DFT results

Compound  Space group  Case  Theory  Remark  Result
isolated slab with 6 metal-atom layers built from bulk ferroelectric Pca21 ZrO₂ in the (001) orientation  -  polar axis c, 1×2 cell, with 2 × (OH⁻ added on the positive face and H⁺ added on the negative face), doped with 2 In for Zr and 1 O vacancy per 53 Å² cell, dopants in the middle layers  PBEsol on r2SCAN+rVV10 geometries  not checked against measurements; includes a rearrangement of a face; sensitive to the arrangement of H; its sign can depend on which middle layer the dopants took  doping-induced change in the vacuum level difference (positive polar surface minus negative polar surface) -1.27 eV
amorphous ternary oxide containing gallium and zinc in a mole ratio of 5 to 1  -  O atom (of a hydroxyl; neighbours Ga at 1.84 Å (which has 4 O), Ga at 1.95 Å (5 O); H at 0.977 Å; 0.98 Å from the defect) at interstitial H (charge +1; as a hydroxyl; nearest metals Ga at 2.4 Å, Ga at 2.4 Å, Ga at 2.8 Å, Zn at 2.9 Å and Ga at 3.0 Å), 1 eV broadening, energy scale calibrated to ZnO's measured peak  LAK with a full core hole on r2SCAN geometries  such values missed their lab check; a learned potential made the glass  leading-edge position of the O K-edge XAS at σ_abs = 0.25 Mb 534.45 eV; O K-edge absorption centroid position in the 528–548 eV window 539.77 eV; photon energy of the 1st of 2 absorption maxima at the oxygen K edge 536.3 eV; O K-edge absorption peak energy (2nd of 2 peaks) 542.2 eV
Al (aluminum)  #225  Co in solid solution  PBEsol on r2SCAN geometries  the same calculation in r2SCAN missed its lab check on differences between solutes  equilibrium activation energy for diffusion by the vacancy mechanism, relative to its most stable site 2.10 eV
monoclinic zirconia  -  Cl_O-Sr_Zr pair, charge -1, on the O site with 3 Zr at 2.05 to 2.16 Å, atom: Zr with 6 O at 2.04 to 2.22 Å and 1 Cl at 2.48 Å, 2.5 Å from the defect  PBEsol ΔSCF on r2SCAN geometries  such values missed their lab check, which had only other elements  EB(Zr 3d) − EB(Zr 3d, perfect crystal) -0.25 eV
substitutional Al on an Si site at the coincidence interface between tetragonal MoSi₂(110) and Ti(0001)  -  one solute atom per 0.71 nm², matched at 4:9 surface cells, rotated by 0.1°, Ti strained by 2.8% and 2.5%  r2SCAN  not checked against measurements; an idealized interface, with no sites tried inside the Ti; a lower structure may exist; the conductor would break within itself first  free-surface segregation energy from a substitutional site in bulk MoSi₂ (negative if bound), solute on the MoSi₂ fracture surface -0.24 eV
NbAl₃ (niobium trialuminide)  #139  S at a vacancy trap on the Nb sublattice, S next to 8 Al  r2SCAN+rVV10 on rescaled r2SCAN geometries  not checked against measurements  ZPE-uncorrected E_bind(S_i–vacancy) with attraction taken as positive 4.27 eV; zero-point-corrected vacancy binding energy E_bind of interstitial S (ZPE from r2SCAN, positive when binding is favorable) 4.29 eV
the reaction Co(CH3N(CH3)CH2CHN(CH3)CH3)Cl2* → CoCl2* + CH3N(CH3)CH2CHN(CH3)CH3* on Si-terminated CoSi2(111)  -  -  optB88-vdW//rev-vdW-DF2  the same calculation in rev-vdW-DF2 missed its lab check; a bond is so stretched that an adsorbate may be little more than its pieces  transition-state energy relative to the adsorbed reactant 0.18 eV
gaseous MnCp(C2Me2)(CO)  -  name: (2-butyne)(carbonyl)(cyclopentadienyl)manganese  ωB97X-D3(BJ)  a ground state's spin is unsure  shortest central atom–ligand distance d(Mn–C) 1.791 angstrom; longest center-to-ligand Mn–C distance 2.263 angstrom; C-Mn-C2Me2 angle 96 degrees; C–Mn–Ct angle (Ct = cyclopentadienyl centroid) 123 deg; C2Me2-Mn-Cp angle 141 degrees